First-principles data

We ran MACE-MPA-0 (machine-learned potential) on a (100)-oriented surface of tetragonal CePd₂Ga₂ [P4/nmm, no. 129] (8.4-Å-thick slab) and found that its specific surface energy is 1.0 J/m².
When the (111) surface of Fe [Fm-3m] (7.9 Å film) is calculated with WC (remark: doubtful), the specific surface energy is 3.1 J/m². As measured, Fe (bcc, Im-3m) has a mean surface energy of 2.1 J/m².
We ran PET-OMat-S+D3(BJ) (machine-learned potential) on the (010) surface of GeSi2N4 [P21/m] (7.5 Å film) and found that its specific surface energy is 2.8 J/m².
When the (001) surface of HfCuGe [I4/mmm] (20.0 Å film) is calculated with revPBE (remark: doubtful: it includes the strain energy of another functional's geometry), the specific surface energy is 1.7 J/m².
We ran DFT-PBE on a (001)-oriented surface of monoclinic Ni₃In₂Bi₂ [C2/m, no. 12] (5.1-Å-thick slab) (remark: doubtful: it includes the strain energy of another functional's geometry) and found that its specific surface energy is 0.3 J/m².
When a (101)-oriented surface of scheelite hafnium germanate (8.8-Å-thick slab) is calculated with DFT-r2SCAN (remark: doubtful: it includes the strain energy of another functional's geometry), the specific surface energy is 1.8 J/m².
When the (11-20) surface of TiV3Al2C2 [P3m1] (7.3 Å film) is calculated with PET-OMat-S (machine-learned potential), the specific surface energy is 2.7 J/m².
We ran CHGNet 0.3.0 (machine-learned potential) on a (100)-oriented surface of orthorhombic TaVO₄ [Cmmm, no. 65] (6.6-Å-thick slab) and found that its specific surface energy is 0.9 J/m².
We ran DFT-PBEsol on a (110)-oriented surface of orthorhombic Na₂Mg₂SbAs [Pmma, no. 51] (9.0-Å-thick slab) and found that its specific surface energy is 0.6 J/m².
We ran vdW-DF-cx on a (110)-oriented surface of tetragonal Li₄BaP₂ [I4₁/amd, no. 141] (8.2-Å-thick slab) (remark: doubtful: it includes the strain energy of another functional's geometry) and found that its specific surface energy is 0.9 J/m².
We ran vdW-DF-cx on a (100)-oriented surface of rutile vanadium dioxide (13.7-Å-thick slab) (remark: doubtful: it includes the strain energy of another functional's geometry) and found that its specific surface energy is 1.0 J/m².
We ran PET-OMat-S (machine-learned potential) on a (100)-oriented surface of D022 VNi₃ [I4/mmm, no. 139] (3.5-Å-thick slab) and found that its specific surface energy is 2.6 J/m².
We ran DFT-r2SCAN on a (010)-oriented surface of orthorhombic ordered W₀.₅Mo₀.₅ [Cmmm, no. 65] (4.5-Å-thick slab) and found that its specific surface energy is 3.1 J/m².
We ran TPSS on the (001) surface of rock-salt BaSe [Fm-3m] (16.4 Å film) (remark: doubtful: it includes the strain energy of another functional's geometry) and found that its specific surface energy is 0.3 J/m².
We ran DFT-PBE on a (101)-oriented surface of tetragonal Bi₂O₂Se (bismuth oxyselenide) [I4/mmm, no. 139] (7.3-Å-thick slab) (remark: doubtful: it includes the strain energy of another functional's geometry) and found that its specific surface energy is 0.3 J/m².
When a (100)-oriented surface of tetragonal BaSrTiHfO₆ [I4̄, no. 82] (8.5-Å-thick slab) is calculated with DFT-PBEsol, the specific surface energy is 1.2 J/m².
When a (112̄0)-oriented surface of hexagonal LiBC (lithium borocarbide) [P6₃/mmc, no. 194] (8.2-Å-thick slab) is calculated with DFT-PBE, the specific surface energy is 2.7 J/m².
When a (111)-oriented surface of cubic Cr (chromium metal) [Im3̄m, no. 229] (5.7-Å-thick slab) is calculated with AM05 (remark: doubtful: it includes the strain energy of another functional's geometry), the specific surface energy is 4.1 J/m². Experimentally, Cr (bcc, Im-3m) has a mean surface energy of 2.2 J/m².
We ran PBE+D3 on a (112̄0)-oriented surface of trigonal ordered In₀.₅Al₀.₅N [P3m1, no. 156] (6.6-Å-thick slab) (remark: doubtful: it includes the strain energy of another functional's geometry) and found that its specific surface energy is 1.6 J/m².
When a (001)-oriented surface of orthorhombic ZrO₂ (zirconium dioxide) [Pnma, no. 62] (19.4-Å-thick slab) is calculated with SevenNet-l3i5 (machine-learned potential), the specific surface energy is 0.7 J/m². Experiment gives ZrO2 (monoclinic, P21/c) a mean surface energy of 3.4 J/m² (surface enthalpy, anhydrous surface, averaged over facets, calorimetry on nanoparticles).
We ran DFT-PBE on a (100)-oriented surface of khatyrkite (Al₂Cu) (6.1-Å-thick slab) and found that its specific surface energy is 1.3 J/m².
When a (001)-oriented surface of orthorhombic W₂MoSi₆ [C222, no. 21] (19.8-Å-thick slab) is calculated with PET-OMAD-S (machine-learned potential), the specific surface energy is 1.9 J/m².
When a (010)-oriented surface of orthorhombic TiVSi₄ [Amm2, no. 38] (7.0-Å-thick slab) is calculated with DFT-PBEsol (remark: doubtful: it includes the strain energy of another functional's geometry), the specific surface energy is 2.1 J/m².
We ran PET-OMat-S (machine-learned potential) on a (101̄0)-oriented surface of trigonal TiNi₂Al₃ [P3̄m1, no. 164] (9.7-Å-thick slab) and found that its specific surface energy is 1.3 J/m².